Relaxed structures from a DFT study of interstitial Mn at the 90° Shockley partial in Si (Fd-3m)

They can include metastable forms and reference structures, such as a clean host or a free molecule. Learned potentials proposed many of the starting structures, and made any amorphous part.

The defect in the dipole's cell (MnSi576, net moment 5 μB), relaxed in r2SCAN:
577
Lattice="18.8602 -18.9094 0.0129 21.0645 18.9094 -0.0214 0 0 15.3992" pbc="T T T"
Si 19.649 -16.148 0.028
Si 21.835 -15.346 0.025
Si 15.075 -12.991 0.022
Si 21.742 -12.99 0.018
Si 17.296 -12.2 0.022
Si 23.926 -12.161 0.014
Si 10.546 -9.855 0.023
Si 17.262 -9.835 0.016
Si 23.899 -9.819 0.009
Si 19.487 -9.051 0.013
Si 19.516 -6.691 0.012
Si 8.259 -5.882 0.013
Si 15.069 -5.894 0.007
Si 21.744 -5.902 0.007
Si 28.338 -5.93 0.018
Si 28.382 -3.584 0.024
Si 8.185 -3.509 0.002
Si 15.167 -3.529 0.005
Si 21.847 -3.543 0.006
Si 3.682 -2.759 0.025
Si 17.44 -2.755 0.004
Si 24.081 -2.753 -0.003
Si 17.739 -0.405 0.012
Si 1.104 0.4 0.049
Si 20.261 2.749 0.004
Si 34.017 2.721 0.029
Si 7.342 2.79 0.004
Si 13.747 2.895 0.016
Si 29.327 3.438 0.044
Si 22.511 3.543 0.003
Si 15.956 3.606 0.006
Si 36.23 3.554 0.013
Si 29.362 5.835 0.022
Si 16.017 5.942 0.008
Si 22.619 5.902 0.003
Si 18.227 6.713 0.002
Si 24.864 6.676 0.005
Si 31.605 6.658 0.011
Si 24.894 9.044 0.004
Si 11.643 9.062 -0.011
Si 18.247 9.06 0.004
Si 13.848 9.827 0.021
Si 20.457 9.846 0.001
Si 27.129 9.827 0.015
Si 20.424 12.2 0.001
Si 27.104 12.203 0.003
Si 16.018 12.943 -0.012
Si 22.632 12.992 -0.001
Si 22.539 15.351 -0.001
Si 18.104 16.133 -0.006
Si 30.596 -2.847 0.143
Si 3.363 -0.399 0.092
Si 7.632 0.427 0.075
Si 13.824 12.161 0.052
Si 13.351 0.613 0.263
Si 31.142 -0.603 0.64
Si 11.138 0.617 1.256
Si 33.327 -0.604 1.681
Si 11.72 -3.423 1.808
Si 10.581 2.868 1.761
Si 16.327 -16.145 1.949
Si 18.425 -12.987 1.944
Si 25.026 -12.96 1.925
Si 13.897 -12.251 1.944
Si 20.632 -12.197 1.94
Si 13.893 -9.86 1.934
Si 20.597 -9.841 1.935
Si 27.186 -9.82 1.906
Si 16.132 -9.061 1.942
Si 29.404 -9.096 1.923
Si 9.429 -9.035 1.949
Si 22.805 -9.042 1.935
Si 29.397 -6.777 1.928
Si 16.165 -6.685 1.943
Si 22.831 -6.692 1.931
Si 9.434 -6.633 1.935
Si 18.411 -5.907 1.938
Si 25.046 -5.91 1.923
Si 11.687 -5.822 1.872
Si 25.134 -3.558 1.923
Si 18.515 -3.543 1.94
Si 33.743 -2.893 1.928
Si 20.765 -2.751 1.928
Si 27.351 -2.786 1.949
Si 14.057 -2.7 1.909
Si 21.043 -0.4 1.912
Si 27.602 -0.428 1.874
Si 23.313 0.391 1.862
Si 37.714 0.404 1.924
Si 23.62 2.74 1.917
Si 4.08 2.76 1.94
Si 16.969 2.757 1.936
Si 32.729 3.394 1.94
Si 19.196 3.548 1.933
Si 25.912 3.491 1.915
Si 6.231 3.608 1.909
Si 12.715 3.73 1.921
Si 32.72 5.809 1.928
Si 19.298 5.903 1.929
Si 25.988 5.868 1.921
Si 12.737 6.037 1.93
Si 14.951 6.74 1.933
Si 21.524 6.696 1.929
Si 8.343 6.767 1.863
Si 28.266 9.031 1.94
Si 14.953 9.068 1.942
Si 21.556 9.055 1.929
Si 23.782 9.843 1.928
Si 17.152 9.85 1.929
Si 17.115 12.194 1.928
Si 23.756 12.209 1.927
Si 19.308 12.988 1.925
Si 25.98 13.006 1.93
Si 19.21 15.339 1.92
Si 21.396 16.142 1.92
Si 21.086 18.501 1.933
Si 18.528 -15.344 1.95
Si 31.589 -6.01 2.013
Si 4.835 -3.537 1.954
Si 7.058 -2.707 1.96
Si 14.531 -0.372 2.01
Si 4.488 0.414 2.011
Si 16.748 0.403 1.96
Si 30.38 2.65 2.025
Si 28.249 6.632 1.96
Si 31.569 -3.685 2.077
Si 6.798 -0.34 2.113
Si 29.799 0.342 2.291
Si 11.237 -0.341 3.464
Si 34.25 0.342 3.684
Si 9.472 3.683 3.697
Si 26.087 -9.071 3.838
Si 26.087 -6.744 3.847
Si 12.792 -6.63 3.828
Si 28.302 -6.043 3.848
Si 21.842 -3.551 3.849
Si 24.067 -2.76 3.842
Si 10.66 -2.648 3.756
Si 24.291 -0.406 3.821
Si 36.563 -0.415 3.79
Si 26.509 0.369 3.771
Si 33.986 2.708 3.835
Si 13.688 2.784 3.828
Si 22.525 3.538 3.845
Si 36.21 3.534 3.842
Si 22.631 5.902 3.848
Si 9.452 6.007 3.764
Si 24.878 6.681 3.846
Si 24.912 9.057 3.848
Si 27.147 12.251 3.85
Si 22.619 12.984 3.849
Si 22.518 15.341 3.845
Si 18.102 16.146 3.842
Si 19.649 -16.147 3.875
Si 21.835 -15.343 3.874
Si 15.065 -13.009 3.864
Si 21.735 -12.993 3.865
Si 17.289 -12.213 3.866
Si 23.927 -12.195 3.859
Si 10.547 -9.867 3.867
Si 23.888 -9.853 3.856
Si 17.261 -9.848 3.862
Si 19.486 -9.061 3.86
Si 12.776 -9.03 3.851
Si 19.518 -6.701 3.857
Si 15.053 -5.869 3.866
Si 21.741 -5.906 3.854
Si 8.323 -5.803 3.869
Si 28.323 -3.736 3.854
Si 34.808 -3.606 3.883
Si 15.127 -3.492 3.871
Si 8.312 -3.388 3.858
Si 3.654 -2.768 3.869
Si 17.419 -2.742 3.866
Si 3.335 -0.407 3.877
Si 17.723 -0.392 3.921
Si 1.101 0.403 3.856
Si 13.433 0.426 3.902
Si 19.993 0.397 3.871
Si 20.273 2.748 3.854
Si 26.984 2.697 3.875
Si 7.299 2.892 3.86
Si 15.904 3.555 3.857
Si 29.355 5.825 3.914
Si 15.994 5.908 3.858
Si 31.606 6.639 3.86
Si 18.209 6.691 3.853
Si 11.644 6.772 3.851
Si 18.236 9.042 3.851
Si 11.637 9.091 3.856
Si 13.855 9.817 3.874
Si 20.445 9.838 3.853
Si 27.151 9.859 3.858
Si 13.837 12.139 3.903
Si 20.411 12.194 3.851
Si 16.014 12.96 3.862
Si 30.457 -2.872 4.009
Si 29.318 3.427 3.972
Si 7.71 0.602 4.127
Si 29.893 -0.62 4.489
Si 9.912 0.608 5.127
Si 27.692 -0.621 5.514
Si 10.449 2.852 5.63
Si 11.711 -3.434 5.742
Si 33.403 -0.422 5.712
Si 37.685 0.394 5.717
Si 8.357 6.746 5.714
Si 16.299 -16.154 5.792
Si 18.508 -15.357 5.797
Si 18.412 -12.998 5.794
Si 25.023 -12.946 5.797
Si 13.94 -12.205 5.789
Si 20.621 -12.209 5.791
Si 20.585 -9.854 5.788
Si 13.914 -9.829 5.775
Si 27.191 -9.832 5.758
Si 22.792 -9.062 5.78
Si 29.397 -9.069 5.79
Si 9.43 -9.048 5.796
Si 16.149 -9.048 5.785
Si 16.179 -6.68 5.78
Si 22.81 -6.716 5.78
Si 29.39 -6.748 5.796
Si 9.435 -6.646 5.79
Si 31.595 -6.004 5.835
Si 18.422 -5.906 5.781
Si 25.02 -5.947 5.772
Si 11.681 -5.831 5.767
Si 4.82 -3.553 5.783
Si 25.076 -3.611 5.771
Si 18.529 -3.547 5.779
Si 27.284 -2.902 5.755
Si 20.778 -2.753 5.777
Si 33.69 -2.785 5.785
Si 7.028 -2.709 5.774
Si 14.018 -2.694 5.82
Si 21.062 -0.403 5.789
Si 4.324 0.407 5.824
Si 16.59 0.408 5.846
Si 23.3 0.401 5.769
Si 4.081 2.771 5.787
Si 16.957 2.751 5.784
Si 23.603 2.751 5.78
Si 19.191 3.54 5.776
Si 25.877 3.523 5.782
Si 32.854 3.514 5.79
Si 6.238 3.629 5.803
Si 12.662 3.585 5.755
Si 12.705 5.93 5.762
Si 19.296 5.899 5.776
Si 25.976 5.89 5.781
Si 32.783 5.886 5.78
Si 14.917 6.698 5.783
Si 21.525 6.687 5.773
Si 28.231 6.663 5.812
Si 14.935 9.038 5.797
Si 21.556 9.047 5.773
Si 28.259 9.048 5.79
Si 17.142 9.822 5.778
Si 23.782 9.832 5.774
Si 17.114 12.166 5.775
Si 23.751 12.197 5.77
Si 19.302 12.989 5.773
Si 25.972 12.992 5.773
Si 19.21 15.346 5.77
Si 21.4 16.146 5.771
Si 21.096 18.509 5.752
Si 31.566 -3.682 5.883
Si 6.531 -0.374 5.885
Si 14.267 -0.333 5.948
Si 30.631 2.685 5.876
Si 31.209 0.375 6.119
Si 9.817 -0.373 7.312
Si 26.765 0.326 7.525
Si 10.409 -2.681 7.599
Si 24.447 -0.414 7.637
Si 34.495 0.389 7.605
Si 9.467 3.676 7.589
Si 9.442 5.998 7.641
Si 19.642 -16.15 7.723
Si 21.83 -15.35 7.723
Si 15.073 -12.992 7.721
Si 21.737 -12.994 7.716
Si 17.294 -12.2 7.721
Si 23.921 -12.166 7.713
Si 10.551 -9.865 7.723
Si 17.261 -9.836 7.716
Si 23.892 -9.827 7.708
Si 12.786 -9.051 7.703
Si 19.486 -9.053 7.713
Si 26.098 -9.049 7.683
Si 12.815 -6.666 7.678
Si 19.515 -6.693 7.712
Si 26.111 -6.713 7.697
Si 28.321 -5.955 7.716
Si 8.26 -5.883 7.713
Si 15.07 -5.895 7.707
Si 21.742 -5.904 7.707
Si 28.347 -3.617 7.715
Si 34.792 -3.618 7.69
Si 8.186 -3.51 7.701
Si 15.168 -3.53 7.705
Si 21.846 -3.546 7.707
Si 3.682 -2.758 7.722
Si 17.441 -2.755 7.705
Si 24.078 -2.757 7.697
Si 17.74 -0.406 7.713
Si 36.705 -0.413 7.675
Si 1.092 0.397 7.729
Si 19.978 0.398 7.694
Si 20.262 2.748 7.705
Si 27.028 2.684 7.668
Si 34.018 2.718 7.717
Si 7.342 2.79 7.703
Si 13.747 2.895 7.717
Si 29.338 3.428 7.741
Si 22.513 3.543 7.705
Si 15.956 3.606 7.706
Si 36.228 3.554 7.71
Si 29.369 5.828 7.723
Si 16.016 5.942 7.708
Si 22.62 5.901 7.704
Si 31.612 6.643 7.706
Si 11.647 6.74 7.682
Si 18.227 6.712 7.702
Si 24.864 6.677 7.707
Si 24.894 9.044 7.704
Si 11.642 9.063 7.688
Si 18.247 9.059 7.704
Si 13.847 9.828 7.722
Si 20.457 9.847 7.698
Si 27.129 9.827 7.716
Si 20.423 12.202 7.694
Si 27.104 12.203 7.703
Si 16.011 12.953 7.691
Si 22.631 12.993 7.696
Si 22.538 15.352 7.694
Si 18.095 16.134 7.694
Si 30.549 -2.885 7.831
Si 3.356 -0.399 7.782
Si 7.633 0.428 7.774
Si 13.82 12.161 7.752
Si 13.351 0.613 7.963
Si 31.074 -0.644 8.261
Si 11.138 0.617 8.956
Si 33.258 -0.587 9.315
Si 11.721 -3.424 9.508
Si 10.58 2.868 9.461
Si 16.327 -16.146 9.646
Si 18.423 -12.989 9.643
Si 25.024 -12.961 9.624
Si 13.904 -12.248 9.646
Si 20.63 -12.201 9.64
Si 13.897 -9.857 9.635
Si 20.593 -9.846 9.635
Si 27.184 -9.821 9.606
Si 16.134 -9.059 9.642
Si 29.402 -9.097 9.624
Si 9.431 -9.039 9.646
Si 22.8 -9.05 9.635
Si 29.393 -6.778 9.629
Si 16.167 -6.684 9.643
Si 22.822 -6.702 9.632
Si 9.436 -6.636 9.633
Si 18.412 -5.906 9.638
Si 25.035 -5.925 9.623
Si 11.687 -5.823 9.572
Si 25.116 -3.578 9.625
Si 18.516 -3.543 9.64
Si 33.718 -2.866 9.626
Si 20.766 -2.752 9.629
Si 27.329 -2.821 9.647
Si 14.057 -2.7 9.609
Si 27.554 -0.473 9.574
Si 21.046 -0.401 9.612
Si 23.316 0.389 9.561
Si 37.732 0.406 9.602
Si 23.624 2.737 9.616
Si 4.077 2.76 9.637
Si 16.97 2.757 9.636
Si 32.745 3.383 9.643
Si 19.196 3.547 9.632
Si 25.917 3.489 9.612
Si 6.229 3.607 9.607
Si 12.714 3.731 9.621
Si 32.731 5.811 9.632
Si 19.299 5.903 9.628
Si 25.992 5.865 9.62
Si 12.736 6.038 9.63
Si 14.951 6.741 9.633
Si 21.524 6.697 9.627
Si 8.342 6.766 9.562
Si 28.269 9.028 9.639
Si 14.953 9.069 9.642
Si 21.556 9.057 9.626
Si 23.781 9.845 9.626
Si 17.152 9.851 9.627
Si 17.115 12.194 9.624
Si 23.756 12.21 9.625
Si 19.311 12.983 9.62
Si 25.98 13.008 9.628
Si 19.217 15.332 9.609
Si 21.401 16.141 9.617
Si 21.098 18.501 9.624
Si 18.527 -15.345 9.651
Si 31.585 -6.009 9.714
Si 4.835 -3.535 9.651
Si 7.058 -2.706 9.659
Si 14.532 -0.373 9.709
Si 4.483 0.413 9.704
Si 16.749 0.402 9.66
Si 30.391 2.633 9.739
Si 28.253 6.627 9.659
Si 31.553 -3.683 9.769
Si 6.795 -0.339 9.809
Si 29.75 0.326 9.95
Mn 32.086 0.685 11.072
Si 11.236 -0.341 11.164
Si 9.471 3.684 11.396
Si 26.087 -9.072 11.539
Si 26.086 -6.745 11.548
Si 12.793 -6.63 11.527
Si 24.065 -2.763 11.545
Si 10.66 -2.648 11.455
Si 24.288 -0.409 11.522
Si 36.691 -0.444 11.509
Si 26.502 0.371 11.471
Si 34.444 0.354 11.479
Si 13.688 2.783 11.527
Si 22.526 3.539 11.542
Si 36.23 3.537 11.548
Si 22.631 5.903 11.546
Si 9.451 6.008 11.464
Si 24.878 6.682 11.542
Si 18.237 9.041 11.549
Si 24.912 9.058 11.546
Si 20.414 12.193 11.548
Si 27.147 12.251 11.548
Si 22.621 12.984 11.548
Si 22.521 15.34 11.544
Si 18.124 16.116 11.542
Si 19.65 -16.146 11.575
Si 21.836 -15.343 11.574
Si 15.069 -13.005 11.566
Si 21.735 -12.992 11.565
Si 17.293 -12.212 11.567
Si 23.927 -12.196 11.559
Si 10.549 -9.867 11.566
Si 23.888 -9.853 11.556
Si 17.262 -9.847 11.562
Si 19.486 -9.061 11.56
Si 12.777 -9.028 11.55
Si 19.517 -6.702 11.558
Si 28.302 -6.044 11.552
Si 15.054 -5.868 11.565
Si 21.74 -5.907 11.555
Si 8.322 -5.803 11.566
Si 28.317 -3.737 11.558
Si 21.841 -3.553 11.551
Si 34.811 -3.595 11.566
Si 15.127 -3.492 11.57
Si 8.311 -3.388 11.556
Si 3.657 -2.767 11.567
Si 17.42 -2.742 11.566
Si 3.339 -0.406 11.574
Si 17.724 -0.393 11.62
Si 1.108 0.404 11.553
Si 13.433 0.426 11.601
Si 19.994 0.397 11.569
Si 20.275 2.748 11.553
Si 26.989 2.698 11.57
Si 33.993 2.722 11.58
Si 7.297 2.893 11.559
Si 15.904 3.555 11.556
Si 29.361 5.82 11.612
Si 15.994 5.908 11.557
Si 31.611 6.641 11.561
Si 18.209 6.69 11.551
Si 11.644 6.774 11.551
Si 11.638 9.094 11.557
Si 13.856 9.821 11.574
Si 20.446 9.837 11.551
Si 27.151 9.859 11.555
Si 13.839 12.145 11.602
Si 16.017 12.966 11.555
Si 30.455 -2.877 11.711
Si 29.318 3.422 11.674
Si 7.707 0.603 11.826
Si 29.884 -0.63 12.212
Si 9.91 0.608 12.826
Si 27.669 -0.613 13.225
Si 10.448 2.852 13.329
Si 11.71 -3.433 13.441
Si 33.474 -0.423 13.448
Si 37.743 0.403 13.441
Si 8.358 6.748 13.414
Si 16.312 -16.154 13.499
Si 18.517 -15.354 13.501
Si 18.417 -12.996 13.496
Si 25.025 -12.945 13.498
Si 13.943 -12.201 13.491
Si 20.625 -12.207 13.492
Si 20.586 -9.852 13.488
Si 13.916 -9.826 13.474
Si 27.194 -9.828 13.459
Si 22.794 -9.061 13.48
Si 29.4 -9.064 13.492
Si 9.429 -9.045 13.492
Si 16.15 -9.046 13.485
Si 16.179 -6.68 13.48
Si 22.812 -6.715 13.481
Si 29.397 -6.741 13.498
Si 9.434 -6.644 13.488
Si 31.602 -5.995 13.536
Si 18.422 -5.906 13.481
Si 25.022 -5.945 13.473
Si 11.681 -5.83 13.465
Si 4.819 -3.553 13.483
Si 25.081 -3.61 13.474
Si 18.528 -3.548 13.479
Si 27.292 -2.897 13.464
Si 20.776 -2.753 13.477
Si 33.712 -2.79 13.478
Si 7.028 -2.709 13.473
Si 14.018 -2.694 13.518
Si 21.059 -0.404 13.487
Si 4.322 0.407 13.527
Si 16.59 0.408 13.544
Si 23.295 0.402 13.467
Si 4.082 2.772 13.487
Si 16.957 2.751 13.483
Si 23.601 2.75 13.477
Si 19.192 3.54 13.474
Si 25.874 3.525 13.475
Si 32.852 3.538 13.51
Si 6.239 3.63 13.503
Si 12.661 3.584 13.454
Si 12.705 5.93 13.461
Si 19.297 5.9 13.475
Si 25.975 5.892 13.477
Si 32.783 5.905 13.49
Si 14.917 6.698 13.482
Si 21.525 6.688 13.472
Si 28.23 6.663 13.507
Si 14.936 9.038 13.495
Si 21.556 9.048 13.473
Si 28.259 9.049 13.487
Si 17.143 9.821 13.474
Si 23.782 9.832 13.472
Si 17.118 12.165 13.469
Si 23.751 12.197 13.47
Si 19.308 12.98 13.476
Si 25.972 12.992 13.472
Si 19.222 15.335 13.477
Si 21.408 16.144 13.473
Si 21.134 18.51 13.466
Si 31.58 -3.668 13.585
Si 6.53 -0.374 13.586
Si 14.268 -0.333 13.646
Si 30.632 2.69 13.579
Si 31.248 0.388 13.823
Si 9.816 -0.373 15.011
Si 26.758 0.337 15.238
Si 10.409 -2.681 15.298
Si 24.441 -0.409 15.334
Si 34.52 0.387 15.348
Si 9.467 3.675 15.288
Si 9.443 5.998 15.341
Si 12.784 -9.049 15.401
Si 26.106 -9.038 15.384
Si 12.814 -6.664 15.377
Si 26.125 -6.698 15.397
Si 34.806 -3.631 15.385
Si 36.728 -0.411 15.373
Si 19.976 0.399 15.392
Si 27.02 2.696 15.365
Si 11.647 6.74 15.381
